regular Si-N bond near the interface of Si2N2O on Si(001), 2.2 Å into the amorphous Si2N2O from interface 1, total charge 0, reaction: Si-N + HF → Si-F + H-N
functional: RPBE + transition-state theory with a kT/h prefactor
remark: one path at one site in one model; the bonds that change differ from those named; may include a change elsewhere in the stack; more than one step, with one saddle converged; not checked against measurements
log10 of the zero-point-corrected forward rate per second (at 125 °C): 5.5
log10 of the zero-point-corrected forward rate per second (at 400 °C): 8.8
log10 of the zero-point-corrected reverse rate per second (at 125 °C): -13.8
log10 of the zero-point-corrected reverse rate per second (at 400 °C): -2.6

CH$_3$I on the Co/Si-terminated (110) surface of CoSi$_2$
functional: rev-vdW-DF2
remark: this method missed its lab check
adsorption energy (negative if bound): -0.82 eV
formation energy (against CH4(g), HI(g) and H2(g)): -0.16 eV

rhombohedral platinum tribromide (space group R$\bar{3}$)
functional: RPBE//rev-vdW-DF2
remark: not checked against measurements
harmonic enthalpy of formation at 298 K (from solid Pt and Br2 gas at 1 bar): -0.206 eV/atom

diamond cubic Si (space group Fd-3m), interstitial C, charge -1, spin 1/2, about Cs symmetry, nucleus: Si with 1 C at 1.80 Å and 3 Si at 2.33 to 2.44 Å, 3.02 Å from the atom with the most spin
functional: DFT-HSE06
remark: the isotropic part lacks core polarization
isotropic ²⁹Si hyperfine coupling a: -69.2 MHz
axial ²⁹Si hyperfine coupling b (A∥ = a + 2b): -1.26 MHz

SiMe3(NMe2) adsorbed on a free sheet of graphene, coverage 0.77 per nm², intact
functional: r2SCAN+rVV10
shortest nonbonded distance from adsorbate H to surface C: 2.74 Å

beta-silicon carbide, Si vacancy, in its lowest form at each charge
functional: DFT-r2SCAN
remark: the spin is unsure; not checked against measurements
transition level above valence band (0/-1): 0.99 eV
pressure coefficient of the transition level's height above the valence band (0/-1): -6 meV/GPa
pressure coefficient of the transition level's depth below the conduction band (0/-1): 3 meV/GPa

isolated slab with 6 metal-atom layers built from bulk P42/nmc Hf$_{0.5}$Zr$_{0.5}$O$_2$ in the (101) orientation, indexed on a 3.6 × 3.6 × 5.2 Å cell, Hf and Zr in alternate planes, with 2 H2O taken up on each face per 45 Å² cell
functional: r2SCAN+rVV10
remark: this method missed its lab check
surface energy (mean of both faces, relative to the crystal and free H2O at 0 K): 0.43 J/m2
energy change from the bare film (per H2O taken up, negative if favorable): -1.515 eV

the reaction H2* → 2 H* on Mo(110) precovered with 10.7 F per nm², 1.12 nm² cell
functional: harmonic transition-state theory on RPBE//rev-vdW-DF2
remark: an adsorbed state may be short-lived; the layer has a lower arrangement that the search missed
log10 of the forward rate constant in s⁻¹ (200 °C): 9.7
log10 of the forward rate constant in s⁻¹ (300 °C): 10.3
log10 of the forward rate constant in s⁻¹ (400 °C): 10.7